Compound  Case  Method  Remark  Result
atomic Si adsorbed on Si-terminated tetragonal MoSi2(112) precovered with 14.5 O per nm²  1.24 nm² cell  rev-vdW-DF2  the surface itself rearranges; the layer rearranges into a higher form than its reference, and a lower one may exist; the layer has a lower arrangement that the search missed; may include a further rebuilding of the surface  shortest bond between an Si atom of the adsorbate and an Si atom of the surface 2.32 Å; smallest bond length between Si of the adsorbate and Mo of the surface 2.66 Å
Ni/Si-terminated NiSi(111) with adsorbed cyclo-C(CH2CH3)(SiH)CHCHCHCH  -  rev-vdW-DF2  the surface itself rearranges  shortest bond between an Si atom of the adsorbate and an Si atom of the surface 2.38 Å; smallest bond length between Si of the adsorbate and Ni of the surface 2.39 Å; smallest bond length between C of the adsorbate and Si of the surface 1.94 Å; longest C-C bond length in the adsorbate 1.55 Å; d_C–Si of the adsorbed species 1.97 Å; d_Si–H of the adsorbed species 1.51 Å